Simulation summary

Calculations on a neutral Al-on-Mo antisite in Ti3Mo2Al in P4/mmm (24-atom cell, from the pure elements) with PET-MAD-S 1.6 (machine-learned potential) yield a formation energy of -1.14 eV.
With HSE06, we obtain for O_i[0] in AuPd14Zr in P4/mmm (32-atom supercell, referenced to the pure elements) (remark: doubtful: it includes the strain energy of another functional's geometry) a formation energy of 0.49 eV.
With r2SCAN+SOC, we obtain for Y2PtSi in P21/m a density of electronic states g(E) within roughly 0.2 eV on either side of the Fermi level of 0.327 states/eV per atom.
With rVV10, we obtain for a sheet of Hf2SnS6 in P-31m (1 layer) a formation energy from the elements of -1.16 eV/atom.
Calculations on Na substituting for Lu (site 2 of 2) in Lu2SiO5 in P21/c (1 in 8) with PBEsol (remark: doubtful: the cell isn't fully relaxed) yield an energy of substitution of 8.99 eV.
Calculations on TaNbInC in P-6m2 with r2SCAN yield a formation energy from the elements of -0.52 eV/atom.
Calculations on ordered Na0.5Li0.5O in Cmmm with HSE06 (remark: doubtful: the cell and its end members may not have kept one structure) yield an energy relative to the composition-weighted average of LiO and NaO in their P42/mnm forms of 21.25 meV/atom.
With SevenNet-0 (machine-learned potential), we obtain for Ti4CoGe3 in I4/mcm a frequency of the lowest Γ-point optical mode (negative values denote imaginary frequencies) of 68.77 cm⁻¹.
Calculations on Ag_Mg (next to 4 Mg and 12 Zn) in IrMg3Zn8 in P3m1 (1 out of 9) with MS-B86bl (remark: doubtful: it includes the strain energy of another functional's geometry) yield an energy of substitution of -0.10 eV.
With HSE06, we obtain for a GaS2SbTe(0 1 0) slab in Cc (thickness t = 9.3 Å) an electron affinity χ of 4.53 eV.
Calculations on the (010) surface of Ca2PtAu in Amm2 (5.8 Å film) with r2SCAN+D3(BJ)-ATM yield a density of electronic states g(E) within roughly 0.2 eV on either side of the Fermi level of 0.373 states/eV per atom.
With vdW-DF, we obtain for a FeGeSc(1 0 0) slab in I4/mmm (thickness t = 7.8 Å) a magnetic moment per atom of 0.27 μB per atom.